Calculated properties

## tetragonal YRuIrP2 (I-4m2), iridium-193 Mössbauer spectra
DFT-r2SCAN results
quadrupole splitting (Ir): 0.17 mm/s
field gradient Vzz (Ir): 1.09 ×10²¹ V/m²
field gradient's asymmetry (Ir): 0.00

## tetragonal Ba4Hf3O10 (I4/mmm), La at the Ba position, Wyckoff position 4e (0, 0, 0.3), at the chemical potential limit most favorable to the defect
r2SCAN with HSE06 band edges results
remark: further charges may be stable
formation energy with Fermi level in mid gap: -0.91 eV

## trigonal Ba3CaBi2O9 (P-3m1)
HSE06 + spin-orbit coupling results
undoped Seebeck coefficient with scattering by density of states (900 K): -706 μV/K

## orthorhombic Ba2AuGa3 (Fmmm)
DFT-r2SCAN results
field gradient Vzz (Au): 47.4 ×10²¹ V/m²
field gradient's asymmetry (Au): 0.05
quadrupole coupling size (Au): 628 MHz
highest NQR line (Au): 314 MHz

## tetragonal Ag3InGa2Se6 (I-4)
r2SCAN+rVV10 and r2SCAN results
hole polaron mass: 0.41 m_e

## orthorhombic Ag2SnGeS4 (Pmn21), In at the Sn position
DFT-HSE06 results
transition level above valence band (+1/0): 0.77 eV
transition level below conduction band (+1/0): 1.42 eV
transition level above valence band (0/-1): 0.94 eV
transition level below conduction band (0/-1): 1.25 eV

## Sc2ZrFe (Cmcm)
r2SCAN + spin-orbit coupling results
magnetic anisotropy constant: 0.017 MJ/m³
magnetic anisotropy energy: 0.0088 meV per magnetic atom

## tetragonal SrAu2Ga2 (I4/mmm), gold-197 Mössbauer spectra
DFT-r2SCAN results
quadrupole splitting (Au): 0.36 mm/s
field gradient Vzz (Au): 3.42 ×10²¹ V/m²
field gradient's asymmetry (Au): 0.00

## gallium nitride with an Al0.9Sc0.1O1.5 overlayer
DFT-r2SCAN results
remark: a learned potential made the glass
insulator density: 3.151 g/cm³
insulator's optical permittivity: 2.894

## orthorhombic Bi2W2O9 (Pbcn), native Bi interstitial, under the most favorable growth conditions for the defect
r2SCAN with HSE06 band edges results
formation energy with Fermi level in mid gap: -0.97 eV

## orthorhombic Ba3Sr2Ag (Immm)
DFT-r2SCAN results
resistivity times mean free path along worst axis: 53.6 ×10⁻¹⁶ Ω m²

## GeSi2O6 (C2/c), at 300 K
DFT-r2SCAN results
frequency below which heat is carried in 100 nm grains (50%): 107 cm-1
frequency below which heat is carried in 100 nm grains (90%): 301 cm-1

## trigonal Sr3Ga3SbSi2O14 (P321), Ge at the Sb position, under the most favorable growth conditions for the defect
r2SCAN with HSE06 band edges results
remark: further charges may be stable
formation energy with Fermi level at valence band top (charge 0): 0.93 eV

## SrLaMgRuO6 (Pc)
DFT-r2SCAN results
slowest magnon speed: 1.7 km/s

## orthorhombic HfIrAl2 (Cmcm)
DFT-r2SCAN results
field gradient Vzz (Hf): -28.3 ×10²¹ V/m²
quadrupole coupling size (Hf): 2307 MHz
highest NQR line (Hf): 467 MHz
field gradient Vzz (Ir): 16.1 ×10²¹ V/m²
field gradient's asymmetry (Ir): 0.36

## tetragonal Mn2FeNi (P4mm)
r2SCAN + spin-orbit coupling results
orbital moments (spins along c, Fe): 0.046 μB
orbital moments (spins along a, Fe): 0.048 μB